Simulation summary

Formula; Method; Remark; Result
rock salt-structured NaCl(001)/Fe(110) interface; r2SCAN+rVV10; this method failed a lab check: a work of adhesion's change between two substrates; "work of separation 0.47 J/m²; work of adhesion (at most twice the metal's surface energy) 0.47 J/m²; contact angle 146 degrees"
Mo-terminated cubic perovskite-structured SrMoO3(001)/RuAl(110) interface; r2SCAN+rVV10; this method failed its lab check; "work of separation 2.27 J/m²; work of adhesion (at most twice the metal's surface energy) 2.27 J/m²; contact angle 99 degrees"
CrB-structured NbB(111)/Nb(110) interface; r2SCAN+rVV10; this method failed its lab check; "work of separation 4.61 J/m²; work of adhesion (at most twice the metal's surface energy) 4.61 J/m²; contact angle 31 degrees"
ZnGeP2(110) covered by KErS2(10-11); r2SCAN+rVV10; -; "work of separation 0.56 J/m²; shortest distance across 2.13 Å; interface dipole -2.00 eV"
LaNbO4(110) covered by Cr5B3(112); r2SCAN+rVV10; this method failed a lab check: work of separation; work of separation 1.81 J/m²
I-42d AgAlS2(103) on I-42d CuGaSe2(103); r2SCAN+rVV10; -; "work of separation 1.69 J/m²; shortest distance across 2.29 Å; interface dipole 0.61 eV"
La(001) on Ti-ended TiB2(0001) (aluminium diboride structure); r2SCAN+rVV10; -; "work of separation 2.74 J/m²; work of adhesion (at most twice the metal's surface energy) 1.68 J/m²; contact angle 0 degrees; spacing 2.67 Å"
Fd-3m MgAl2O4(111) on Pmc21 AlGaN2(100) [wurtzite (11-20)]; r2SCAN+rVV10; -; "work of separation 2.33 J/m²; shortest distance across 1.79 Å; interface dipole -0.89 eV"
I4/mmm MoSi2(001) on Fm-3m Al(100); r2SCAN+rVV10; -; "work of separation 2.45 J/m²; shortest distance across 2.42 Å; contact potential 0.26 eV"
ErSb(100) covered by hexagonal C(0001); r2SCAN+rVV10; -; "work of separation 0.31 J/m²; shortest distance across 3.94 Å; contact potential 0.28 eV"
R-3m CdCN2(01-12) on P4/nmm WO3(001); r2SCAN+rVV10; -; "work of separation 0.42 J/m²; shortest distance across 2.34 Å; interface dipole -1.10 eV"
Sm2O2S(01-11) covered by Pt3Si(10-1); r2SCAN+rVV10; this method failed a lab check: work of separation; work of separation 1.44 J/m²
MgTiO3(01-12) covered by ScPO4(110); r2SCAN+rVV10; -; "work of separation 0.78 J/m²; shortest distance across 2.02 Å; interface dipole 1.09 eV"
Ba3V2O8(0001) covered by Ge2ON2(100); r2SCAN+rVV10; -; "work of separation 0.47 J/m²; shortest distance across 2.61 Å; interface dipole 3.30 eV"
ScB2(10-11) covered by AuSn4(010); r2SCAN+rVV10; -; "work of separation 1.74 J/m²; shortest distance across 2.34 Å; contact potential 0.53 eV"
Nb2O5(100) covered by VN(100); r2SCAN+rVV10; this method failed a lab check: work of separation; work of separation 1.56 J/m²